First-principles data

With r2SCAN+rVV10, we obtain for orthorhombic AgAsCs2Te4 (Fddd) a formation energy per atom of -0.54 eV/atom.
Calculations on cubic BiCu24Dy4Na3O32 (Im-3) with r2SCAN+U yield a formation energy per atom of -1.35 eV/atom.
Calculations on tetragonal CoGeMnNi (P4/nmm) with r2SCAN yield a formation energy per atom of -0.30 eV/atom.
With r2SCAN+rVV10, we obtain for monoclinic CsGaIn2Te3Th3 (C2/m) a formation energy per atom of -1.01 eV/atom.
With r2SCAN+U, we obtain for perovskite GdNiO3 (Pnma) a formation energy per atom of -2.45 eV/atom.
Calculations on K2VO(P2O7) (P212121) with r2SCAN+U yield a formation energy per atom of -2.56 eV/atom.
With r2SCAN+rVV10, we obtain for tetragonal Na3Se4V (I-42m) a formation energy per atom of -1.00 eV/atom.
Calculations on tetragonal Cu6S2Se (P41212) with r2SCAN yield a formation energy per atom of -0.17 eV/atom.
With r2SCAN, we obtain for trigonal AlCu3LiO6Sb (P312) a formation energy per atom of -1.66 eV/atom.
With r2SCAN, we obtain for rhombohedral LaO6Y3 (R3) a formation energy per atom of -3.77 eV/atom.
With r2SCAN+U, we obtain for monoclinic O16SiV3Y4 (Cm) a formation energy per atom of -3.19 eV/atom.
Calculations on tetragonal Al2As4CdGe (I-42m) with r2SCAN+rVV10 yield a formation energy per atom of -0.36 eV/atom.
Calculations on monoclinic Cd8Hg4Mg3S16Sn (Pm) with HSEsol yield a formation energy per atom of -0.73 eV/atom.
With r2SCAN, we obtain for Ca5Si4B30 (Pmma) a formation energy per atom of -0.40 eV/atom.
Calculations on monoclinic Ba23Co7KNO40 (C2) with r2SCAN+U yield a formation energy per atom of -2.32 eV/atom.
With r2SCAN, we obtain for triclinic As2Pd15 (P-1) (no spin) a formation energy per atom of -0.16 eV/atom.
With r2SCAN, we obtain for tetragonal Al7GeSr2 (P4/mmm) a formation energy per atom of -0.28 eV/atom.
With r2SCANh, we obtain for triclinic O40PdSn4Ti15 (P-1) a formation energy per atom of -2.89 eV/atom.
Calculations on orthorhombic Ag8Cl48CuRb15Tb8 (Fmm2) with PBEsol yield a formation energy per atom of -1.81 eV/atom.
Calculations on monoclinic Hf2Ti2C3H (C2/m) with r2SCAN yield a formation energy per atom of -0.94 eV/atom.
With r2SCAN+rVV10, we obtain for tetragonal La5Sb4Te3 (I4/mmm) a formation energy per atom of -1.43 eV/atom.
With r2SCAN+U, we obtain for monoclinic CuO5Ti2 (C2/m) a formation energy per atom of -2.62 eV/atom.
Calculations on monoclinic Au3CuInPd5 (C2/m) with r2SCAN yield a formation energy per atom of -0.24 eV/atom.
Calculations on trigonal BaLiSi2ThZn (P3m1) with r2SCAN yield a formation energy per atom of -0.48 eV/atom.